{"formula": "MnCo", "sg": "Pmma", "case": "at 8 GPa", "xc": "r2SCAN", "a-axis lattice constant [Å]": 3.861, "unit-cell edge length b [Å]": 2.393, "unit-cell edge length c [Å]": 4.251, "mass per unit volume [g cm⁻³]": 9.631, "average distance from each atom to its closest neighbor [Å]": 2.374, "distance from manganese to the closest atom in its first coordination shell [Å]": 2.373}
{"formula": "AsIn2N", "sg": "No. 123", "case": "at a pressure of 4 GPa", "xc": "r2SCAN", "a-axis lattice constant [Å]": 3.677, "unit-cell edge length c [Å]": 5.166, "mass per unit volume [g cm⁻³]": 7.572, "average distance from each atom to its closest neighbor [Å]": 2.583, "distance from indium to the closest atom in its first coordination shell [Å]": 2.583, "distance from indium to the furthest atom in its first coordination sphere [Å]": 2.600}